DFT results

Task: estimate the RPBE on rescaled rev-vdW-DF2 geometries result for substitutional Ru at the Si site 2.1 Å below the Sc-terminated ScSi(010) surface (cell axes ordered c < a < b) (remark: the same calculation in rev-vdW-DF2 missed its lab check on pure metals; run without spin, though it may be magnetic; reference state: run without spin, though it may be magnetic).
Answer: energy change on moving the impurity to this site from an equivalent site 5.4 Å below the surface -0.18 eV

Task: estimate the PBEsol on rescaled r2SCAN geometries (VASP) result for Pb on Au's site at the coherent twin boundary on (111) in Au [Fm-3m] (remark: not checked against measurements).
Answer: E_seg at the site nearest the fault plane, negative for binding -0.075 eV

Task: estimate the r2SCAN+rVV10 on rescaled rev-vdW-DF2 geometries result for Zr in place of one Si atom 2.6 Å below the Si-terminated MnP-type RhSi(011) surface (axes b < a < c) (remark: the same calculation in rev-vdW-DF2 missed its lab check on pure metals; reference state: a whole plane shifted sideways, so it may depend on the slab's size).
Answer: energy change on moving the impurity to this site from an equivalent site 4.2 Å below the surface -1.00 eV

Task: estimate the r2SCAN result for substitutional Mn on the Al sublattice at an anti-phase boundary on (110) in IrAl [Pm-3m] (shift vector 1/2[1-11], laterally offset from the ideal fault structure) (remark: not checked against measurements).
Answer: E_seg at the site nearest the fault plane, negative for binding 0.377 eV and segregation energy at the lowest-energy site near the fault (negative = bound) 0.227 eV

Q: What does RPBE on r2SCAN geometries give for Cd solute atom at an Ti lattice site near the I2 SF on (0001) of Ti [P63/mmc] (remark: not checked against measurements)?
A: The E_seg at the site nearest the fault plane, negative for binding is -0.325 eV.

Task: estimate the r2SCAN result for Li occupying an interstitial site at a (3,1)-type single Shockley fault lying in the (0001) plane of SiC [P63mc] (4H, Zhdanov sequence towards the Si face, q = +1) (remark: not checked against measurements).
Answer: ΔE_seg, lowest-energy site close to the fault middle, measured from the energetically favoured side of the polar fault, negative when bound 0.011 eV

Q: What does PBEsol on r2SCAN geometries give for substitutional Pd on the Ti site at the coherent (111) twin boundary with the mirror plane on the cation layer in TiN [Fm-3m] (remark: not checked against measurements; the reference site may not be converged; a lower structure may be missing)?
A: The E_seg at the site nearest the fault plane, negative for binding is -0.544 eV.

Q: What does PBEsol on rescaled r2SCAN geometries (VASP) give for Ca replacing B at the coherent twin interface with (111) twin plane in BAs [F-43m] (rotational twin, defect charge q = -1) (remark: not checked against measurements; a lower structure may be missing; uncertain by about 0.005 eV from the potential step across the fault)?
A: The dopant segregation energy at the site closest to the fault plane, taken from the side of the polar fault with the lower dopant energy, negative values meaning segregation is favored is -0.108 eV and the minimum segregation energy over sites near the planar fault, for the side of the polar fault on which the defect has the lower energy, negative if bound to the fault is -0.514 eV.

Q: What does rev-vdW-DF2 give for one sulfur atom incorporated on the aluminum sublattice in the outermost plane of the aluminum-terminated (100) face of NiAl (remark: this method missed its lab check on pure metals; metastable, as the impurity lies over 1 eV lower away from the site)?
A: The energy change on moving the impurity to this site from an equivalent site 5.7 Å below the surface is -2.30 eV.

Task: estimate the RPBE on rescaled rev-vdW-DF2 geometries result for palladium replacing one silicon atom in the topmost atomic plane of the cobalt/silicon-terminated (100) surface of CoSi (remark: the same calculation in rev-vdW-DF2 missed its lab check on pure metals).
Answer: energy change on moving the impurity to this site from an equivalent site 4.4 Å below the surface -0.79 eV

Task: estimate the PBEsol on r2SCAN geometries result for Zn replacing Ta at the coherent twin interface with (112) twin plane in Ta [Im-3m] (after a lateral shift from the ideal structure) (remark: not checked against measurements; the reference site may not be converged).
Answer: E_seg at the site nearest the fault plane, negative for binding -0.099 eV